DFT results

Crystal	Symmetry	System	Functional	Remark	Result
monoclinic Al2GaInN4	Pm, #6	neutral In(Ga) defect, 32-atom simulation cell	GGA-PBEsol	-	mean outward shift of the defect site's first shell of neighbours 0.154 Å; largest shift of a host atom 0.160 Å
monoclinic PdTa2S6	C2/m, #12	neutral Pd(S) defect (site 2 of 3), 27-atom simulation cell	rev-vdW-DF2	-	density of states within about 0.4 eV of the Fermi level 0.173 states/eV per atom
BaNiSe2	R-3m	neutral Ni vacancy, 32-atom cell	GGA-PBEsol	doubtful: the moment doesn't fit the electron count, so bands are partly filled on this k-mesh	net spin moment of the cell 2.813 μB; largest spin moment on one atom 1.094 μB
quartz (SiO2)	P3121, #152	N(O) defect, 1 out of 18	mBJ	-	computed gap between filled and empty levels 4.715 eV
Al5PAs4	R3m	-	GGA-PBEsol	-	lowest optical phonon at the zone centre (negative if imaginary) 51.34 cm⁻¹
(100)-oriented orthorhombic In3N2As surface	Imm2, #44	thickness t = 5.6 Å	PET-OMAD-S (machine-learned potential)	-	surface energy 0.90 J/m²
HgZnSeTe	R3m	-	SevenNet-l3i5 (machine-learned potential)	-	volume 30.0 Å³ per atom
(010)-oriented orthorhombic VHfSi4 surface	Amm2, #38	thickness t = 5.3 Å	GGA-PBE	-	density of states within about 0.2 eV of the Fermi level 0.742 states/eV per atom
cubic perovskite ZnRbF3	-	-	HSE06@PBE	-	computed widest gap near the Fermi level 6.271 eV; computed gap between filled and empty levels 6.271 eV
tetragonal Sn2SiGeC4	P-4m2, #115	neutral Sn(Si) defect, 32-atom simulation cell	r²SCAN	-	computed widest gap near the Fermi level 1.611 eV; computed gap between filled and empty levels 1.611 eV
rhombohedral ordered Sn0.5Ge0.25Si0.25	R3m, #160	Ga(Sn) defect (next to 1 Si and 3 Sn), 1 out of 14	GGA-PBEsol	doubtful: it includes the strain energy of another functional's geometry	substitution energy -0.33 eV
AlB2-type ZrB2	-	neutral V(B) defect, in the boron-rich limit, using a cell of 24 atoms	GGA-PBE	-	formation energy 3.78 eV